Simulation summary

SrPdAg [Imma] | GAM | atomic volume: 24.5 Å^3/atom
trigonal BaMgO2 [P3121, no. 152] | WC | atomic volume: 17.0 Å^3/atom
tetragonal Pt6SnPb [P4/mmm, no. 123] | PET-OMAD-S (machine-learned potential) | atomic volume: 16.5 Å^3/atom
V2CoPd [P4/mmm] | SevenNet-l3i5 (machine-learned potential) | atomic volume: 12.9 Å^3/atom
rhombohedral Hf2AlN [R-3m, no. 166] | DFT (PBEsol) | atomic volume: 15.5 Å^3/atom
orthorhombic BaMg2TeS2 [Immm, no. 71] | PET-OMat-S (machine-learned potential) | atomic volume: 26.9 Å^3/atom
monoclinic GaAl3N2SbAs [Cm, no. 8] | PET-OMat-S (machine-learned potential) | atomic volume: 18.1 Å^3/atom
Pt4Ag [C2/m] | r2SCAN meta-GGA | atomic volume: 15.6 Å^3/atom